Computed values

PBEsol ΔSCF on r2SCAN+rVV10 geometries gives a surface Co atom (bonded to H and 9 Co, and to O of the adsorbate; 0.1 Å above the adsorbate-free surface's top heavy atom) beside the adsorbed product of the step OMe* → H2C=O* + H* (earlier: OMe is adsorbed alone) on clean (0001) surface of cobalt (adsorption density 1.19 nm⁻²) (remark: the product may have lower forms; about the mean of a spin-split line) a Co 2p3/2 BE shift from the substrate signal of -0.17 eV.